First-principles data

According to B3LYP-D4/C-PCM with 12 explicit outer waters, aqueous [VO(HPO4)(H2O)4] (octahedral, doublet, ligand bound by 1 phosphoryl O, protonated at phosphoryl O; ligand, in any protonation state: phosphate) has a mean bond length from V to the ligand's phosphoryl O of 1.944 Å, a mean bond length from V to oxo of 1.595 Å, a mean bond length from V to water of 2.133 Å, a number of hydrogen bonds donated to the outer waters of 7 and a number of hydrogen bonds accepted from the outer waters of 6.